DFT results

V6IrGe [Pm-3], neutral Ir vacancy, 32-atom cell | r2SCAN | mean outward shift of the defect site's first shell of neighbours -0.025 Å | largest shift of a host atom 0.032 Å
Hf5MoRu4 [P4/mmm], (110) surface, d_slab = 9.1 Å | HISS | work function 4.47 eV
MoAl5 [R-3c], Cu_Mo, 1 out of 8 | r2SCAN | substitution energy 2.49 eV
PbTe3 [P4/nmm], Al_Pb, 1 out of 8 | r2SCAN | density of states within about 0.4 eV of the Fermi level 0.438 states/eV per atom
ordered SnS1.2Se0.8, N_S (site 2 of 3) in a sheet, 1 out of 12 | HSE12 (remark: doubtful) | electron affinity 4.93 eV
LiAlSe2 [Pna21], (010) surface, 8.3 Å film | MGGAC | electron affinity 2.85 eV
VCrFe [P4/nmm] | PET-OMat-S (machine-learned potential) | lowest optical phonon at the zone centre (negative if imaginary) 129.1 cm⁻¹
Ta4Mo3 [I4/mmm], Hf_Ta (14-fold site), 1 out of 20 | HSE06 (remark: doubtful: it includes the strain energy of another functional's geometry) | substitution energy 0.78 eV
Lu2S2Te [Immm], Cl_S, 1 out of 10 | PBEsol | substitution energy 0.67 eV
HfPdCuIn [F-43m] | PBEsol | density of states within about 0.2 eV of the Fermi level 0.384 states/eV per atom | mean Fermi velocity 5.168 10⁵ m/s | shear modulus (Hill average) 42.76 GPa | Young's modulus (Hill average) 117.2 GPa | elastic constant C11 173.0 GPa | elastic constant C12 140.1 GPa
ScAgGa, (100) surface slab, approximately 9 Å in thickness, {11-20}-oriented in the parent hexagonal frame, gold in place of the outermost silver | HSE06 | computed band gap 0.00 eV
In4Ga4SSe7 [P1], neutral S_Se (site 1 of 7), 32-site supercell, all Δμ = 0 relative to the elemental phases | vdW-DF3-opt2 (remark: doubtful: it includes the strain energy of another functional's geometry) | formation energy -0.23 eV
La3CeCu2O8 [Amm2] | PBEsol | magnetic moment 0.01 μB per atom
ZrFe [Pm-3m], neutral Fe-on-Zr antisite, 32-atom cell, Zr-rich | PBEsol (remark: doubtful: the cells may be in different spin or electronic states, so their differences needn't come from the stated change) | formation energy 1.92 eV
Ba6PtSb2 [P31m], As_Sb, 1 out of 6 | LDA (remark: doubtful: it includes the strain energy of another functional's geometry) | substitution energy -0.06 eV
MgO [Ibam], F_O (site 1 of 3), 1 out of 24 | r2SCAN | lattice constant a 6.132 Å | lattice constant b 21.46 Å | lattice constant c 4.173 Å | mean distance from the doped site to its 5 nearest neighbours 2.157 Å | change in volume per atom 1.233 %